As measured, BN (F-43m) has a thermal conductivity of 7.4 W/(cm K), or 740 W/(m K) (zinc blende, 300 K, highest experimentally achieved). Within DFT-HSE06, BN [F-43m, no. 216] (temperature: 300) is found to have a c-axis κl at T = 300 K obtained by solving the BTE at the HSE06 level of 971.39 W/mK.